- Cl2 Li1 Na1 (P4/mmm): PBE+D3(BJ) alloy formation enthalpy from the Fm-3m parent compounds NaCl and LiCl 44.08 meV/atom